- Tl₂PdBa₅ [Fmmm, No. 69], species: C2H2 H2: DFT-r2SCAN energy given off on taking up C2H2 4.45 eV per molecule, mass that the first step takes up as C2H2 0.9 %, energy given off on taking up H2 1.76 eV per molecule, mass that the first step takes up as H2 0.03 %